1. GeSi5 [P3m1], (11-20) surface plane, 3.9 Å film with H-terminated surfaces: HSE06@PBE calculated band gap 2.84 eV
2. Si (silicon), (001) surface plane, 6.8 Å film with H-terminated surfaces: DFT (LDA) ionization potential 5.35 eV
3. Hf3Se2S3Te, atomically thin sheet: DFT-PBE (remark: doubtful: the cell and its end members may not have kept one structure) energy of mixing from Hf3Se5Te and Hf3S5Te as such sheets -0.286 meV/atom
4. LaAlRu [Imma], biaxially strained by +2.25% in the ordered crystal's own (001) plane: DFT-PBE lattice constant a 6.009 Å, lattice constant b 6.042 Å, lattice constant c 6.844 Å
5. Tl2Ti2AsPSe10 [Cm]: DFT-PBEsol (remark: doubtful) hole mass (harmonic mean over directions) 1.216 m_e
6. half-Heusler ZrCoSb, point defect H_i^{0}, 24-atom supercell, elemental reference states: TPSS (remark: doubtful: it includes the strain energy of another functional's geometry) formation energy 1.16 eV
7. CaBi2 [Cmcm], (001) surface plane, d_slab = 9.1 Å: DFT-PBEsol (remark: doubtful) density of states within about 0.2 eV of the Fermi level 0.466 states/eV per atom
8. WMo3 [Cmme]: PET-OMat-S (machine-learned potential) formation energy 0.00 eV per atom
9. TaNbC2 [P-6m2]: PET-OMAD-S (machine-learned potential) (remark: without LO-TO splitting) highest zone-center phonon frequency 656 cm⁻¹
10. TiMoC [P3m1], (11-20) surface plane, d_slab = 7.5 Å: RPBE density of states within about 0.2 eV of the Fermi level 0.775 states/eV per atom
11. ZrSnS4 [P2/m], atomically thin sheet, 4L: PBE+D3(BJ) mean distance to the nearest neighbour 2.556 Å, height between the outermost atoms 20.27 Å, mean spacing of the layers 5.770 Å
12. Ti4Al2BC [P-3m1], O substituting for C, 1 in 4: DFT-PBEsol substitution energy -3.80 eV